Crystal & Case & Method & Remark & Pull-back force on Br at 16.3 fs [eV/Å] & Pull-back force on Br at 34.3 fs [eV/Å] & Pull-back force on Br at 53.8 fs [eV/Å] & Pull-back force on Br at 77.8 fs [eV/Å] & Pull-back force on Br at 107.8 fs [eV/Å] \\
\hline
amorphous InGaZnO4 loaded with 0.9 nm⁻² HBr, starting from the bare surface & recoil ejection of Br from the surface, 4.507 eV primary knock-on atom Br in the topmost position, 2 Br–Zn bonds to the slab, directed along the normal toward vacuum, 1.16 nm² cell, 0 K, one simulation & r²SCAN molecular dynamics & the fragment may still share charge with the slab where its flight was stopped; a learned potential made the glass & 1.82 & 1.86 & 1.56 & 1.10 & 0.55 \\